First-principles data

r²SCAN0 run on Ba₂B₆O₉(OH)₄ (#4) finished: formation energy = -2.49 eV/atom
HSEsol run on wurtzite BeO finished: lattice constant a = 2.673 Å, lattice constant c = 4.338 Å [expt.: a = 2.698, c = 4.38 Å (hexagonal)]